Computed values

compound, space group, case, method, remark, result
(-111) face of monoclinic-phase HfO2 hydroxylated to 2.3 terminal and 2.3 bridging OH nm⁻² with 2.3 coadsorbed H2O nm⁻², -, "F atom (bonded to 2 Hf of the surface; accepting an H bond from O) of reacted hexafluorobutadiene (split into F (on Hf) and C4F5 (on O)), adsorbed at an areal density of 0.76/nm²", r²SCAN on r²SCAN+rVV10 geometries, other products may be lower, "atoms-in-molecules (AIM) charge on F in the ground state -0.78 e; final-state partial charge on F from Bader analysis, including the charge of the core hole -0.03 e; core-hole-induced increase in the adsorbate's Bader electron count (overestimates CT) 0.17"
amorphous In-Ga-Zn oxide (In:Ga:Zn = 1:4:1), -, "O atom (bonded to 2 Ga and 1 Zn; 3.05 Å from the defect) at an O vacancy (charge +2; the missing O was bonded to 3 Ga; nearest metals Ga at 2.3 Å, Ga at 2.3 Å, Ga at 2.9 Å, Zn at 3.0 Å and Ga at 3.0 Å)", HSE06 on r²SCAN geometries, such values missed their lab check; a learned potential made the glass; includes a lasting rearrangement of the glass, ¹⁷O quadrupole coupling constant (C_Q) 4.90 MHz
a-InGaZnO (In:Ga:Zn = 1:1:2), -, "In atom (bonded to 6 O; 2.90 Å from the defect) at an O vacancy holding two H (charge +2; as one H on metal and a hydroxyl; the missing O was bonded to 2 In and 2 Zn; nearest metals Zn at 1.9 Å, In at 2.2 Å, In at 2.5 Å, Zn at 2.6 Å and Ga at 3.3 Å)", r²SCAN, "not checked against measurements; a learned potential made the glass; without the cell's charged background, about 0.2 eV higher per unit of positive charge; with the core hole its sign may differ", "initial-state In 1s core-level binding energy shift relative to the In average in the defect-free film -0.19 eV; initial-state contribution to the In 1s binding energy shift, referenced to the same atom with no defect present 0.38 eV"
tetragonal rutile SnO2, -, "vanadium on the Sn site, μ_tot(q = +1) = 0 μB, μ_tot(q = 0) = 1 μB", r²SCAN, this method missed its lab check, (1+/0) donor level above the valence band 0.79 eV; (1+/0) donor level below the conduction band 0.98 eV
anatase TiO2(001) with a terminal hydroxyl coverage of 4.7 OH/nm², -, "reaction O-H* + TiBr4 → O-TiBr3* + HBr (first ligand exchange), 1.28 nm² simulation cell", transition-state theory on rev-vdW-DF2//r²SCAN+rVV10, r2SCAN+rVV10 missed its lab check on barriers; a lower path may exist, "log rate (base 10, s⁻¹ per free site) with the gas at 1 Torr as the initial state, at 100 °C -1.5; log rate (base 10, s⁻¹ per free site) with the gas at 1 Torr as the initial state, at 200 °C -1.1; log rate (base 10, s⁻¹ per free site) with the gas at 1 Torr as the initial state, at 300 °C -0.8; log rate (base 10, s⁻¹ per free site) with the gas at 1 Torr as the initial state, at 400 °C -0.6"
bare β-Si3N4(0001), -, "Cl atom (bonded to Si; Cl-Si 2.20 Å) of intact adsorbed Si2Cl6, coverage 0.67 per nm²", r²SCAN on r²SCAN+rVV10 geometries, "the surface is metastable, as it has a lower form; partly dissociated, with a bond stretched by over 18%; at best metastable, as a reacted form is lower", "atoms-in-molecules (AIM) charge on Cl in the ground state -0.73 e; final-state partial charge on Cl from Bader analysis, including the charge of the core hole 0.00 e; core-hole-induced increase in the adsorbate's Bader electron count (overestimates CT) 0.21"
amorphous In-Zn oxide (In:Zn = 1:5), -, "O atom (neighbours Zn at 1.95 Å (which has 5 O), Zn at 1.99 Å (4 O), Zn at 2.02 Å (4 O), In at 2.08 Å (4 O); 2.54 Å from the defect) at interstitial H (charge -1; as H on metal; nearest metals Zn at 1.7 Å, In at 1.9 Å, In at 2.8 Å, Zn at 2.8 Å and Zn at 2.9 Å)", LAK ΔSCF on r²SCAN geometries, "not checked against measurements; a learned potential made the glass; usually not the lowest form at this charge; without the cell's charged background, about 0.2 eV higher per unit of positive charge", core-electron binding energy shift ΔCEBE of O 1s from the O mean in the defect-free film -0.34 eV
MgF2 (110) surface, -, "ligand transfer F* + Al(CH3)3 → CH3* + AlF(CH3)2, which hands CH3 to a top Mg atom (originally bonded to 5 F; already with 1 CH3 in place of as many F), in-plane supercell area: 1.58 nm2", RPBE//r²SCAN+rVV10, not checked against measurements, "pre-reaction adsorption energy, negative for a bound state 0.01 eV"
WC, "P-6m2, no. 187", "Rh diffusion by exchange with a vacancy, replacing tungsten, with a tungsten-site vacancy as its partner", PBEsol on r²SCAN geometries, not checked against measurements; activation energies built on it missed their lab check, "barrier to migration parallel to the (001) plane 4.06 eV; upper bound on the migration barrier for three-dimensional diffusion 4.36 eV; highest transition-state energy among the impurity hops, referenced to the ground-state impurity–vacancy complex 3.83 eV"
elementary step *SiF2N(CH3)2 → *SiFN(CH3)2 + *F on the Ni/Si-terminated (010) facet of NiSi in the cell setting with b < a < c, -, -, r²SCAN+rVV10//rev-vdW-DF2, not checked against measurements, energy of reaction with all species adsorbed separately -0.55 eV
gaseous SnCl3(NEtMe), -, name: trichloro(ethylmethylamido)tin, G0W0@ωB97X-D3(BJ)//ωB97X-D3(BJ), not checked against measurements, "binding energy of occupied level 2, counted from the highest, with levels of like energy grouped 11.9 eV; binding energy of occupied level 3, counted from the highest, with levels of like energy grouped 11.9 eV; binding energy of occupied level 4, counted from the highest, with levels of like energy grouped 12.3 eV; binding energy of occupied level 5, counted from the highest, with levels of like energy grouped 13.1 eV; binding energy of occupied level 6, counted from the highest, with levels of like energy grouped 13.2 eV; binding energy of occupied level 7, counted from the highest, with levels of like energy grouped 13.6 eV"
wurtzite BeO, P63mc, "Ca migration by the interstitial mechanism, path: the lowest for long-range travel within one plane, charge +2", GGA-PBEsol, depends on the cell's size; not checked against measurements, "migration energy ΔEm 1.81 eV; migration volume (positive if pressure raises the barrier) 0.0 Å3; rate of change of the diffusion barrier with equibiaxial tensile strain in the (001) plane 203 meV/%; (∂Em/∂ε)_min over orientations, uniaxial stress along [100], tension positive 65 meV/%; maximum strain derivative of the migration barrier over orientations, uniaxial stress along [100] (tensile strain positive) 81 meV/%"
aqueous HF–HCl etching of the Si-O bond of Si(OH)2-O in the ring cluster Si(OH)2O(SiH2O) (model of strained SiO2), -, "3 additional explicit water molecules, 1 M preassociated etchant, associative pathway", ωB97M-V/SMD//B3LYP-D4, this method missed its lab check, "electronic energy of the reactant complex relative to the isolated reactants -50.1 kJ mol⁻¹; ΔE‡_el (separated reactants → TS1, Si-F bond formation) -35.1 kJ mol⁻¹; electronic energy of the post-reaction complex with respect to the separated reactants -178.5 kJ mol⁻¹"
reaction Ti(N(CH3)2)2Cl2* + SiH3* → Ti(N(CH3)2)2Cl* + SiH3Cl* on Si-terminated C49-TiSi2(021) (axes a < c < b), -, -, r²SCAN+rVV10//rev-vdW-DF2, the same calculation in rev-vdW-DF2 missed its lab check, activation energy relative to the separately adsorbed reactants 1.13 eV
a-InGaZnO (In:Ga:Zn = 1:2:1), -, "Ga atom (bonded to 5 O; 3.86 Å from the defect) at an O vacancy with two H 2.2 and 4.7 Å away (charge +2; as one H on metal and a hydroxyl; the missing O was bonded to 2 In, 1 Ga and 1 Zn; the metals nearest to the vacant site are Zn at 2.0 Å, Ga at 2.1 Å, In at 2.5 Å, In at 2.9 Å and Ga at 3.2 Å)", r²SCAN, such values missed their lab check; a learned potential made the glass, C_Q (e²qQ/h) of ⁷¹Ga -12.2 MHz; quadrupole asymmetry parameter η 0.41
As_Ga point defect near the Al2O3/As-terminated GaAs(001) heterointerface, -, "8.1 Å from interface 2 on the GaAs side, lower As-terminated GaAs (001) abutting Al2O3, 4×As coordination", r²SCAN, one site in one model; the same calculation in HSE06 missed its lab check, defect transition level (+2/+1) above EV of GaAs 0.07 eV; defect transition level (+1/0) above EV of GaAs 0.44 eV